Computed values

1. Ag3Co (No. 221): r²SCAN (remark: doubtful) net magnetic moment 0.50 μB/atom
2. Cu3AlCo3 (No. 44): GGA-PBEsol net magnetic moment 0.62 μB/atom
3. Pd5Pt2Cr3 (No. 123): PBEsol+SOC net magnetic moment 0.17 μB/atom
4. CrSn12 (Im-3): r²SCAN net magnetic moment 0.28 μB/atom
5. Co2Pt2Ni (Imm2): SCAN+rVV10 net magnetic moment 1.07 μB/atom
6. CaInVF6 (P312): r²SCAN net magnetic moment 0.22 μB/atom
7. AlCoCa2O6 (No. 12), cell parameters taken from Ca2IrAlO6: vdW-DF2 net magnetic moment 0.20 μB/atom
8. RbCuMnTe2 (I-4m2), -2.4% uniaxial strain along [001]: LDA net magnetic moment 1.00 μB/atom